At the r2SCAN level, a Ge dangling bond bonded to two Si atoms and one Ge atom near the interface between SiO₂ and fully relaxed Si₀.₂₅Ge₀.₇₅(001) (1.4 Å into the Si0.25Ge0.75 from interface 1, total charge +1, reaction: Ge-H → bare Ge + H in a nearby bond) (remark: one path at one site in one model; the same calculation in HSE06 missed its lab check) shows a TS energy w.r.t. neutral passivated site + h⁺ at E_VBM(Si₀.₂₅Ge₀.₇₅) of 2.36 eV and a final-state energy relative to the neutral passivated site and a hole at the valence-band top of Si₀.₂₅Ge₀.₇₅ of 1.83 eV.